Computed values

crystal  symmetry  case  method  result
BeCd₄S₄Se  R3m, no. 160  -  r²SCAN  atomic volume 24 Å^3/atom
InGa2PSb2  P3m1  on the lattice of InGa2PAs2  r²SCAN  DOS near E_F (about ±0.2 eV) 0.075 states/eV per atom
RbCeS₂  R3̄m, no. 166  uniaxially strained by -1.2% along [11̄00]  r²SCAN  magnetic moment 0.2 μ_B/atom
Ge₂Si₅C  Pmm2, no. 25  -  SOGGA  atomic volume 18 Å^3/atom
NbPt  Pmma, no. 51  uniaxially strained by +1.6% along [001]  GGA-PBEsol  atomic volume 16 Å^3/atom
KLi2P  R3m  -  M08-HX  calculated VBM–CBM gap 2.4 eV
La4PtIn3  Pmm2  -  r2SCAN+rVV10  DOS near E_F (about ±0.2 eV) 0.827 states/eV per atom
Sb₂AlNAs₂  P3m1, no. 156  -  SG4  atomic volume 22 Å^3/atom